Computed values

ωB97X-D3(BJ) gives gaseous SrI⁺ (singlet, cation of: strontium monoiodide) a Hirshfeld charge on the Sr atom of 1.25 e and a Hirshfeld charge on the I atom of -0.25 e.